Computed values

* tetragonal Al2GeTe in I-42d, no. 122: DFT (r2SCAN) (remark: signs depend on the cell's orientation) frequency-doubling coefficient d14 -71.2 pm/V
* orthorhombic zinc tantalate in Imm2, no. 44, electrons as charge carriers: HSE06 + spin-orbit coupling max. power factor/τ (T = 300 K) 22 ×10¹⁰ W/(m K² s), max. power factor/τ (T = 600 K) 45 ×10¹⁰ W/(m K² s), max. power factor/τ (T = 900 K) 64 ×10¹⁰ W/(m K² s)
* triclinic AlPtSr2O6 in P-1, no. 2: DFT (r2SCAN) (remark: may be too low, without LO-TO splitting) phonon cut-off frequency ν_max 798 1/cm
* TlSe-type GaInTe2 in I4/mcm, no. 140, electrons as charge carriers: HSE06 + spin-orbit coupling maximum power factor divided by relaxation time at 300 K with a Seebeck coefficient magnitude of at least 100 μV/K 4.5 ×10¹⁰ W/(m K² s), maximum power factor divided by relaxation time at 600 K with a Seebeck coefficient magnitude of at least 100 μV/K 25 ×10¹⁰ W/(m K² s)
* hexagonal Ru7Ta in P-6m2, no. 187: DFT (r2SCAN) mean Ta on-site force constant 204 N/m, mean Ru on-site force constant 207 N/m
* Mg3IrO6 in R-3: DFT (r2SCAN) relative change in cell parameter a (%) for a relative volume change of 1% 0.30, percentage change in lattice constant c for a volume change of 1% 0.40
* tetragonal Bi2Pt2ZrMg in I-42d, no. 122, T = 600 K: DFT (r2SCAN) frequency at 50% cumulative lattice thermal conductivity for 100 nm grains 43 1/cm, frequency at 90% cumulative lattice thermal conductivity for 100 nm grains 80 1/cm
* orthorhombic TiBi2O5 in Pnma, no. 62: DFT (r2SCAN) (remark: has imaginary modes) wavenumber of the most imaginary phonon mode -99 1/cm, phonon cut-off frequency ν_max 844 1/cm, frequency of the uppermost LO branch as q → 0 844 1/cm
* orthorhombic scandium oxybromide in Pmmn, no. 59: r2SCAN+rVV10 u_rms(Sc) along a at 298 K 0.072 Å, Sc rms displacement from equilibrium along b, ⟨u_b²⟩^(1/2), at 298 K 0.071 Å, square root of the c-axis mean-square displacement (MSD) of Sc at 298 K 0.102 Å, u_rms(O) along a at 298 K 0.076 Å, O rms displacement from equilibrium along b, ⟨u_b²⟩^(1/2), at 298 K 0.070 Å, square root of the c-axis mean-square displacement (MSD) of O at 298 K 0.110 Å
* cubic Cd3HgTe4 in P-43m, no. 215: r2SCAN + spin-orbit coupling (remark: The undoped crystal's own electrons and holes change the coefficient by 10 μV/K or more up to 10¹⁸ per cm³ at 600 K and up to 10¹⁹ at 900 K, and the second set's often at heavier doping and lower temperature too. Those values, of which some even have their sign reversed, hang on the gap, and on giving electrons and holes the same relaxation time. r2SCAN usually makes a gap too narrow. HSE06 gives these bands a gap of 0.82 eV) intrinsic electrical conductivity divided by the relaxation time at 300 K 9.3e-05 ×10¹⁸ per Ω m s, intrinsic electrical conductivity divided by the relaxation time at 600 K 0.028 ×10¹⁸ per Ω m s, intrinsic electrical conductivity divided by the relaxation time at 900 K 0.22 ×10¹⁸ per Ω m s
* orthorhombic potassium gallium hydride in Pnma, no. 62: DFT (r2SCAN) u_rms(K) along a at 298 K 0.173 Å, K rms displacement from equilibrium along b, ⟨u_b²⟩^(1/2), at 298 K 0.203 Å, square root of the c-axis mean-square displacement (MSD) of K at 298 K 0.184 Å, u_rms(Ga) along a at 298 K 0.169 Å, Ga rms displacement from equilibrium along b, ⟨u_b²⟩^(1/2), at 298 K 0.172 Å, square root of the c-axis mean-square displacement (MSD) of Ga at 298 K 0.165 Å
* cubic Cd3HgS4 in P-43m, no. 215: HSE06 + spin-orbit coupling undoped Seebeck coefficient at 900 K in the density-of-states scattering model -898 μV K⁻¹